DFT results

[PBEsol, Reuss's bound at 300 K] W2Mo (space group P-3m1): BR (300 K, PBEsol) = 304 GPa
[PBEsol, Reuss's bound at 300 K] Zr3Nb2Sn3B (space group P63/mcm): BR (300 K, PBEsol) = 141.3 GPa
[PBEsol, Reuss's bound at 300 K] Nb2BN (space group Cmcm): BR (300 K, PBEsol) = 294 GPa
[PBEsol, Reuss's bound at 300 K] zinc-blende Ge0.5Si0.5: BR (300 K, PBEsol) = 79 GPa
[PBEsol, Reuss's bound at 300 K] HfNb4SnC4 (space group R-3m): BR (300 K, PBEsol) = 214 GPa
[PBEsol, Reuss's bound at 300 K] MgPd6BBi (space group P4/nmm): BR (300 K, PBEsol) = 144.7 GPa
[PBEsol, Reuss's bound at 300 K] Rh3Pb3Sn4 (space group Im-3m): BR (300 K, PBEsol) = 93.2 GPa
[PBEsol, Reuss's bound at 300 K] PmTmMg2 (space group Fm-3m): BR (300 K, PBEsol) = 41 GPa
[PBEsol, Reuss's bound at 300 K] rock-salt ThC: BR (300 K, PBEsol) = 137.9 GPa; vs experimental value: bulk modulus = 109 GPa
[PBEsol, Reuss's bound at 300 K] Ni3HgN (space group Pm-3m): BR (300 K, PBEsol) = 206 GPa
[PBEsol, Reuss's bound at 300 K] CuSe (space group F-43m): BR (300 K, PBEsol) = 79.1 GPa
[PBEsol, Reuss's bound at 300 K] NbSiSb (space group P4/nmm): BR (300 K, PBEsol) = 141 GPa
[PBEsol, Reuss's bound at 300 K] ThOsPO (space group P4/nmm): BR (300 K, PBEsol) = 177 GPa
[PBEsol, Reuss's bound at 300 K] Y2CuAg2 (space group I4/mmm): BR (300 K, PBEsol) = 78.2 GPa
[PBEsol, Reuss's bound at 300 K] PbNbS2 (space group P63/mmc): BR (300 K, PBEsol) = 75.4 GPa
[PBEsol, Reuss's bound at 300 K] BaHfN2 (space group P4/nmm): BR (300 K, PBEsol) = 107 GPa